## clean InP(110), neutral C atom on P's site, 1.47 nm² cell
r2SCAN+rVV10 results
avg. C-host bond length (top atomic layer): 2.18 Å
average carbon–host bond length (carbon in the second atomic layer): 2.21 Å
mean C–host bond distance with C in the 3rd atomic layer: 2.22 Å
⟨d(C–host)⟩, layer 4: 2.21 Å
mean distance from carbon in the sixth atomic layer to its bonded host neighbours: 2.21 Å